Simulation summary

formula; space group; system; theory; remark; specific surface energy [J/m²]; experimental value
intermetallic W₂Mo; Fmmm; (001) surface, slab thickness = 20.0 Å; PBEsol; -; 3.49; -
ordered Ga₀.₅Al₀.₅Sb; P3m1; (112̄0) surface, slab thickness = 4.4 Å; r2SCAN; doubtful: it includes the strain energy of another functional's geometry; 0.47; -
AgSn2; Fm-3m; (111) surface, 15.7 Å film; r2SCAN; doubtful: it includes the strain energy of another functional's geometry; 0.48; -
WMo2; Fmmm; (001) surface, 6.6 Å film; EAM (force field); -; 2.06; -
BN (boron nitride); F4̄3m; (110) surface, slab thickness = 9.0 Å; RPBE; doubtful: it includes the strain energy of another functional's geometry; 2.49; -
Al2MnCu; P4/mmm; (110) surface, 6.0 Å film; PBE; -; 1.48; -
C54 titanium digermanide; -; (010) surface, slab thickness = 10.7 Å; PBEsol; -; 1.58; -
intermetallic LuAu₂In; Fm3̄m; (110) surface, slab thickness = 9.8 Å; CHGNet 0.3.0 (machine-learned potential); -; 0.38; -
Au; Fm-3m; (001) surface, 8.2 Å film; PBEsol; -; 1.19; Au (fcc, Fm-3m): mean surface energy = 1.4 J/m² (solid surface tension)
InAl₂BSb₄; R3m; (112̄0) surface, slab thickness = 10.5 Å; SevenNet-0 (machine-learned potential); -; 0.19; -
ordered PbS₀.₇₅Se₀.₂₅; R3̄m; (112̄0) surface, slab thickness = 8.4 Å; PBE; doubtful: it includes the strain energy of another functional's geometry; 0.27; -
intermetallic TaMo; Cmmm; (100) surface, slab thickness = 9.6 Å; r2SCAN; doubtful: it includes the strain energy of another functional's geometry; 3.46; -
Ga₃AsSb₂; Imm2; (010) surface, slab thickness = 6.3 Å; PBE; doubtful: it includes the strain energy of another functional's geometry; 0.48; -
AgCuNiSn; F-43m; (110) surface, 8.7 Å film; PET-OMat-S (machine-learned potential); -; 0.78; -
chalcopyrite CuBS₂; -; (110) surface, slab thickness = 7.0 Å; PET-MAD-S 1.6 (machine-learned potential); -; 0.37; -
YAuGe; P63mc; (11-20) surface, 6.7 Å film; SCAN; doubtful: it includes the strain energy of another functional's geometry; 1.54; -